trigonal Bi1 Cl6 Pb1 Tl1 (space group P-31c) by r²SCAN+rVV10 → density-of-states mass of conduction electrons 0.76 m_e, CB effective density of states at 300 K 1.7e+19 cm^-3, E_CB2 − E_CB1 0.14 eV, effective mass of a hole (m*_h) 0.85 m_e, m*_DOS,h 0.82 m_e, effective density of states at the valence band edge at 300 K 1.9e+19 cm^-3